## (001)-oriented cubic manganese disulfide surface [Pa-3, #205], 5.4 Å film
WC results
remark: doubtful
density of electronic states g(E) within roughly 0.2 eV on either side of the Fermi level: 0.215 states/eV per atom
spin polarization around the Fermi energy: -86.72 %